crystal & symmetry & case & method & remark & result \\
\hline
HfZrO$_4$ (HZO) & Pc & H$_\text{i}$–Y$_\text{Zr}$ complex, polar orthorhombic phase, Hf and Zr in alternate (001) planes, charge 0 & r2SCAN & - & Bader charge of O (one atom 1.4 Å from the defect's centre) -1.36 e; Bader charge of O (one atom 1.8 Å from the defect's centre) -1.36 e; Bader charge of O (one atom 2.1 Å from the defect's centre) -1.35 e; Bader charge of O (one atom 2.5 Å from the defect's centre) -1.34 e; Bader charge of O (one atom 2.6 Å from the defect's centre) -1.34 e; Bader charge of O (one atom 2.8 Å from the defect's centre) -1.32 e \\
gas-phase oxidative addition MoCp(CO)(NO) + CH4 → MoH(CH3)Cp(CO)(NO) & - & - & ωB97M-V//ωB97X-D3(BJ) (ωB97X-V for some structures) & this method missed its lab check on transition metals' reaction enthalpies & reaction enthalpy at 298 K -35.0 kJ/mol; Gibbs energy of reaction at 100 °C and 1 bar 20.9 kJ/mol; Gibbs energy of reaction at 200 °C and 1 bar 35.7 kJ/mol; Gibbs energy of reaction at 300 °C and 1 bar 50.2 kJ/mol; Gibbs energy of reaction at 400 °C and 1 bar 64.5 kJ/mol \\
AsH$_3$ elimination from gaseous BH$_2$(AsH$_3$)⁺ yielding BH$_2$⁺ & - & - & ωB97M-V//ωB97X-D3(BJ) & not checked against measurements & dissociation energy at 0 K 2.75 eV \\
polar orthorhombic (Pca2_1) Hf$_{0.5}$Zr$_{0.5}$O$_2$, Y on 6.25% of cation sites, compensating O vacancies on 1.56% of O sites, uncompensated O vacancies on 3.12% of O sites & - & stress-free, one quasi-random Hf15Zr15Y2O61 cell, uniform polarization reversal with the polar and spacer layers swapping roles & r²SCAN+rVV10 & not checked against measurements; an electronic state is unsure & energy of the reversed state relative to the start, with the dopants left in place 19.8 meV per formula unit; spontaneous polarization (half the charge switched along c) 44.5 μC/cm² \\
Rh(CH$_2$CHCH$_2$)$_3$* → Rh(CH$_2$CHCH$_2$)$_2$(CH$_2$CHCH)* + H* on Rh(111) precovered with 12.7 H/nm² & - & 1.57 nm² cell & rev-vdW-DF2 & - & C-H distance in the transition state (breaking bond) 1.46 Å; magnitude of the transition state's imaginary frequency (rigid slab) 413 cm-1; net Bader charge on the adsorbate in the transition state 0.21 e; zero-point correction to the forward barrier -0.15 eV \\
TiSi$_2$ (titanium disilicide) & Cmcm & O$_\text{i}$ diffusion, at the highest saddle for diffusion along [001], O next to 3 Si and 1 Ti & r2SCAN & rough, from a coarse k-mesh & relaxation volume 11.1 Å³ \\
gas-phase dissociative electron attachment e⁻ + NbMe2 → NbMe⁻ + CH3 & - & - & PBE0-D3(BJ)//ωB97X-D3(BJ) & not checked against measurements; a ground state's spin is unsure & thermochemical threshold energy at 0 K 2.24 eV \\
O vacancy close to the SiO$_2$/GaN interface for the two polar orientations of GaN & - & 2.5 Å into the amorphous SiO2 from interface 1, the Ga face, (0001), of GaN against SiO2, at a site bonded to 2 Si, Fermi level at the VBM of GaN, against O2 molecules & HISS & one site in one model; not checked against measurements & formation energy (charge +1) 4.29 eV; formation energy (charge 0) 5.59 eV \\
free-standing fluorite (Fm-3m) CeO$_2$(111) slab with 3 cation layers & - & bare & HSE06 on r²SCAN+rVV10 geometries & not checked against measurements; the k-mesh can miss a band edge & electron affinity (from the bulk band edge, mean of both faces) 3.81 eV \\
layered hexagonal (held flat) AlN with Mg on 2.08% of the cation sites and O on 2.08% of the anion sites & - & stress-free, one quasi-random Al47MgN47O cell & r²SCAN+rVV10 & - & effective coordination number of O 4.2; mean bond length of O 1.961 Å \\
rutile titanium dioxide & P4$_2$/mnm & point defect Ga$_\text{Ti}$ & DD-RSH-CAM & this method missed its lab check & highest stable charge 1 e; lowest stable charge -1 e \\
Sc2BC2 & I4/mmm & r2SCAN structure & PBEsol & - & product ρλ of resistivity and mean free path (constant mean free path, along a) 19.8 ×10⁻¹⁶ Ω m²; product ρλ of resistivity and mean free path (constant mean free path, along c) 10.2 ×10⁻¹⁶ Ω m²; product ρλ of resistivity and mean free path (constant mean free path, from the conductivity's mean over directions) 15.1 ×10⁻¹⁶ Ω m² \\
aqueous-phase [MnCl$_2$(OH)(H$_2$O)]− & - & tetrahedral, sextet & B3LYP-D4/C-PCM with no outer waters & - & highest harmonic wavenumber 3823 cm-1 \\
Mg at the Σ13 (320) symmetric tilt grain boundary about [001] in fcc Cu & - & one solute atom per 0.69 nm² & r2SCAN & only its sign was checked against measurements & Rice-Wang change in the work of separation per solute atom (negative if embrittling) (solute at its most stable site on either fracture surface) -0.19 eV; change in the work of separation per area (solute at its most stable site on either fracture surface) -0.04 J/m² \\
single Nb adatom on the adsorbate-free Ti-terminated TiN(111) face & - & - & rev-vdW-DF2 & the program warned about an electronic state & distance to the nearest Ti atom (at its lowest site) 2.62 Å; height above the clean surface's outermost atom (at its lowest site) 2.01 Å; Bader charge (at its lowest site) -0.52 e; magnitude of its Hirshfeld spin moment (at its lowest site) 1.75 μB \\
amorphous indium gallium zinc oxide with an atomic ratio of In:Ga:Zn = 1:3:2 & - & Ga atom (neighbours O at 1.82, 1.85 and 1.86 Å; nearest metal Zn at 2.97 Å; 2.07 Å from the defect) with the most spin in its sphere at an O vacancy holding two H (charge +1; as one H on metal and a hydroxyl; the missing O was bonded to 2 Ga and 2 Zn; nearest metals Zn at 1.7 Å, Ga at 1.9 Å, Ga at 2.3 Å, Zn at 2.5 Å and Ga at 3.4 Å) & HSE06 on r²SCAN geometries & a learned potential made the glass; it may ionize in a larger cell; this form is never the stable one in HSE06 & net s spin on the atom (in its PAW sphere) 0.068 electrons; net p spin on the atom (in its PAW sphere) 0.083 electrons; net d spin on the atom (in its PAW sphere) 0.018 electrons \\
3C-SiC (F-43m) with Ga on 3.12% of the C sites (1.5×10²¹ cm⁻³) & - & periodic array of neutral dopants, at the undoped r2SCAN lattice, no spin-orbit coupling & HSE06 on r²SCAN geometries & not checked against measurements; the valence band edge is ill-defined & calculated mean energy of the second-lowest majority-spin impurity band in the gap (above the valence band edge) 0.95 eV; calculated bottom of the second-lowest majority-spin impurity band in the gap (above the valence band edge) 0.75 eV; calculated top of the second-lowest majority-spin impurity band in the gap (above the valence band edge) 1.08 eV; filling of the second-lowest majority-spin impurity band in the gap 100 %; share on Ga of the second-lowest majority-spin impurity band in the gap 28 %; share on Ga's neighbors of the second-lowest majority-spin impurity band in the gap 24 % \\
H-Si(110) surface with each top Si atom singly terminated & - & etch step (*Si)(*SiH)2SiH + H(g) → (*SiH)2SiH2 + *Si• (H• breaking the Si-Si back bond), 1.25 nm² cell & HSE06-D3(BJ)//r²SCAN+rVV10 with a CCSD(T) cluster correction & not checked against measurements & reaction energy (from the separated reactants to the product) -0.90 eV \\
gaseous Si(NiPr2)⁻ & - & triplet, anion of: (diisopropylamido)silicon & B2GP-PLYP-D3(BJ)//ωB97X-D3(BJ) & the singlet is spin-contaminated, so the true gap may differ much; a ground state's spin is unsure; more diffuse functions might bind the anion more & electronic energy of the singlet relative to the triplet 0.06 eV \\
AlMe2Cl adsorbed on Ge(100)-(2×1), with one Cl on each dimer atom & - & coverage 0.78 per nm², reacted: split into AlCH3Cl2 (with Cl from the surface, on Cl) and CH3 (on Ge), 1 Al-C bond opened & RPBE-D3//r²SCAN+rVV10 & not checked against measurements; counts from the monomer, though the vapour can be largely dimers; other products may be lower & reactive adsorption energy from the gas (negative if exothermic) -1.18 eV \\
2H-WS2 & P63/mmc & interstitial C, in the growth that favours it most, with chemical potentials relative to the elements of 0 eV for C & r²SCAN+rVV10 with HSE06 band edges & a lower state may be missing; the defect may not keep this charge in a larger cell; not checked against measurements & formation energy with Fermi level at valence band top (charge +1) 4.11 eV \\
a-InGaZnO$_4$ at a low density of 4.75 g/cm³ & - & Ga atom (bonded to 4 O; 3.26 Å from the defect) at interstitial H (charge -1; as H on metal; nearest metals Zn at 1.7 Å, In at 2.1 Å, Zn at 2.9 Å, In at 2.9 Å and Ga at 3.3 Å) & HSE06 on r²SCAN geometries & such values missed their lab check; a learned potential made the glass; usually not the lowest form at this charge & quadrupole coupling C_Q of ⁷¹Ga -8.1 MHz \\
the gas-phase dissociative ionization e⁻ + Mg(OH)(OtBu) → Mg(OH)⁺ + OtBu + 2 e⁻ & - & - & B2GP-PLYP-D3(BJ)//ωB97X-D3(BJ) & not checked against measurements & thermochemical threshold energy at 0 K 11.63 eV \\
PCl + F channel of gas-phase PFCl dissociation & - & - & PBE0-D3(BJ)//ωB97X-D3(BJ) & not checked against measurements & bond dissociation energy at 0 K 4.75 eV \\